Simulation summary

YAgAl in C2/m, #12 / HSE06 hybrid DFT / computed band gap: 0.00 eV
InGaPSb in P2221, +1% biaxial strain in the (001) plane / HSE06 hybrid DFT / computed band gap: 0.39 eV